Simulation summary

We ran r²SCAN on the (101) surface of Sr3Ni2O6 in I4/mmm and found that its surface energy is 0.90 J/m2. When the (0001) surface of Ge3LaMo in P6_3/mmc is calculated with r²SCAN, the surface energy is 1.17 J/m2.